crystal	symmetry	case	functional	Fe contact hyperfine field Bc [T]
Sc35FeSb18P18	P3m1, no. 156	element: Fe	r2SCAN, contact part	12.1
FeSb3C8N8H20F24	P1	element: Fe	r2SCAN+rVV10, contact part	13.7